Within r²SCAN+rVV10, La3ReO6Cl3 (No. 176) is found to have a shear modulus of 56 GPa and a Young's modulus of 143 GPa. CoIr2Zn (No. 187) was studied in r²SCAN, where its shear modulus equals 132 GPa and its Young's modulus equals 338 GPa. Within r²SCAN, MnCoSi2 (No. 4) is found to have a shear modulus of 113 GPa and a Young's modulus of 288 GPa. LiSr4B3N6 (Im-3m) was studied in r²SCAN, where its shear modulus equals 43 GPa and its Young's modulus equals 109 GPa.